With GGA-PBEsol, we obtain for triclinic GaSe2 (gallium selenide) (P1, #1) an average volume per atom of 24.0 Å^3/atom.